Calculated properties

formula & symmetry & case & functional & remark & result \\
\hline
amorphous Ta2O5 with 4.7 OH per nm² & - & reaction O-H* + RuCp2 → O-Ru(C5H5)* + CpH (RuCp2 = bis(cyclopentadienyl)ruthenium), 1.27 nm² cell & r2SCAN+rVV10 & one patch of a glass that a learned potential made; the slab has a lower form & H–C separation at the saddle point for the bond that forms 1.11 angstrom; Ru–O separation at the saddle point for the bond that forms 2.96 angstrom; dTS(O–H) of the bond cleaved in the reaction 2.07 angstrom; Ru-C interatomic distance at the TS geometry (min. of 5 bonds broken in the reaction) 2.19 angstrom; longest of the 5 scissile Ru–C bond lengths in the TS geometry 2.43 angstrom; lower bound on ν_imag of the transition state 70 cm⁻¹ \\
reaction Rh(Me-amd)(CO)2(g) + 5/4 O2(g) → Rh(s) + 2 HCN(g) + 3 CO(g) + CH4(g) + 3/2 H2O(g) & - & Me-amd: N,N'-dimethylacetamidinate & optB88-vdW//rev-vdW-DF2 & this method missed its lab check, putting depositions too far uphill & ΔEel for the reaction -0.72 eV; free energy of reaction, ΔGr, at 200 °C and a partial pressure of 1 bar for each gas -4.77 eV; free energy of reaction, ΔGr, at 300 °C and a partial pressure of 1 bar for each gas -5.53 eV; free energy of reaction, ΔGr, at 400 °C and a partial pressure of 1 bar for each gas -6.28 eV \\
second intermediate in the aqueous cleavage of the W-O bond of WO2(OH)-OWO2OH (a cluster model of WO3) by H2O2 (keeping its O-O bond) & - & 3 further explicit waters, etchant at 1 mol/L, a path on which the metal first binds the new group; at this point: with the bond whole and a new group other than water on the metal & ωB97M-V/SMD//B3LYP-D4 & - & Wiberg bond index (WBI) for the W-O bond to the departing group 0.16; partial charge on the central W from IAO population analysis 2.06 e; q_IAO(leaving O) -0.79 e \\
reaction Ti(CH3CH(CH3)O)2* + H* → Ti(CH3CH(CH3)O)* + CH3CH(CH3)OH* on Si-terminated C54-TiSi2(111) & - & - & harmonic transition-state theory on r2SCAN+rVV10//rev-vdW-DF2 & the same calculation in rev-vdW-DF2 missed its lab check on barriers; the saddle is only one stage's, and another may be higher; DFT didn't follow the whole path & log10 of the forward rate constant in site⁻¹ s⁻¹ at 200 °C and unit coverages 0.4; log10 of the forward rate constant in site⁻¹ s⁻¹ at 300 °C and unit coverages 2.7; log10 of the forward rate constant in site⁻¹ s⁻¹ at 400 °C and unit coverages 4.3; lg(k_rev/s⁻¹) at 300 °C, site-normalised, unit coverages 11.3 \\
alpha-Al2O3 & R-3c & C on O's site next to N on O's site, charge +3, atom: C with 1 N at 1.29 Å, 1 O at 1.47 Å and 2 Al at 2.18 to 2.22 Å, part of the defect & r2SCAN ΔSCF & such values missed their lab check & initial-state contribution to the C 1s core-level shift relative to substitutional C on the Al site in charge state +1 -2.25 eV \\
a-InGaZnO (In:Ga:Zn = 2:1:1) & - & O atom (bonded to 3 In and 1 Zn at 2.00 to 2.44 Å), pristine, quenched model 4 & HSE06 on r2SCAN geometries & such values missed their lab check; a learned potential made the glass & nuclear quadrupole coupling constant C_Q of ¹⁷O -2.70 MHz \\
gaseous Ru(Me-amd)2(CO)2 & - & name: dicarbonylbis(N,N'-dimethylacetamidinato)ruthenium & ωB97X-D3(BJ) & - & zero-point energy 7.682 eV \\
amorphous SiO2 with 4.1 OH per nm² & - & loss peak (mostly the O-H stretch of OH bonded to Si; the higher in wavenumber of 2 such) in the infrared difference spectrum (after less before, reacting groups only, field normal to the surface, 20 cm-1 line width) of the step O-H* + SiPh(OMe)3 → O-SiPh(OMe)2* + MeOH, 1.5 nm² cell & r2SCAN+rVV10 & not checked against measurements; one small patch, and a learned potential made the glass; the product may have lower forms & IR intensity loss per cell (equivalent single line of the same peak height) 60 km/mol \\